crystal; space group; method; remark; result
TaNb2; I4/mmm; r²SCAN; -; "average Bader charge of Ta -0.12 e; average Bader charge of Nb 0.06 e"
Cu10Mn2Sb4S13; I-42m, no. 121; r²SCAN shifted to the HSE06 gap; -; "theoretical E_onset − Eg 0.25 eV; optical absorption edge at 10 μm⁻¹ (direct transitions only) 2.01 eV; α_dir(589 nm) 14 per μm; ideal solar cell efficiency η (thickness L = 0.5 μm, direct absorption) 21.8 %"
V2RhPd2; I4/mmm; r²SCAN; -; "principal EFG component Vzz at the Pd site 3.95 ×10²¹ V/m²; Pd quadrupolar asymmetry parameter ηQ 0.01; modulus of the palladium nuclear quadrupole coupling e²Qq/h 63.1 MHz; maximum palladium nuclear quadrupole resonance (NQR) frequency 18.9 MHz"
Ca2CuZn; P4/mmm, no. 123; r²SCAN; -; "n(Cu 3d) per atom summed over filled states 9.9; copper 3d band centre (filled states only, Fermi level at zero) -2.75 eV; n(Zn 3d) per atom summed over filled states 10; zinc 3d band centre (filled states only, Fermi level at zero) -7.22 eV"
Tm4Si2O7S3; I41/amd, no. 141; HSE; 4f levels left out; theoretical band gap 3.6 eV
Y3Pd7Ag2; R-3m, no. 166; r²SCAN; -; "spectral width of the indefinite-permittivity range 0.00 eV; average interband contribution to Im(ε) in the 800–2500 nm range 48"
Sc3CrGa3Ge2; P-62m, no. 189; r²SCAN; -; magnetic moment on the scandium atom 0.00 μ_B
C4H4AgF4N2NbO; Cmce, no. 64; r²SCAN+rVV10; -; "density of states effective mass for electrons 2.3 m0; CB effective density of states at 300 K 8.8e+19 cm^-3; gap to the next-higher conduction band 0.00 eV; hole mass 2.0 m0; hole density-of-states effective mass 2.0 m0; effective density of states in the valence band at 300 K 7.3e+19 cm^-3"